DFT results

| crystal | symmetry | case | functional | Bader charge of Se (ground state) [e] | change in the Bader charge of Se (from the perfect crystal) [e] |
|---|---|---|---|---|---|
| zinc-blende ZnSe | F-43m | Cl on Se's site next to a vacancy of Zn, charge -1, atom: Se with 3 Zn at 2.38 to 2.40 Å, 2.3 Å from the defect | DFT-r2SCAN | -0.74 | 0.06 |